Simulation summary

Formula  Case  Theory  Remark  Average length of the stretching bonds [angstrom]
hydroxylated α-cristobalite SiO2(101) (single silanols, 4.9 OH/nm²)  band of the C-C stretch of CH bonded to two C and Hf (mixed with the bend of CH bonded to two C and Hf; C-C stretch of CH3 bonded to C; the highest in wavenumber of 3 such; 2 modes per cell) at the reacting site after the step O-H* + Hf(MeCp)2Me(OMe) → O-Hf(MeCp)2Me* + MeOH, cell covering 1.6 square nanometres  rev-vdW-DF2  the product may have lower forms  1.423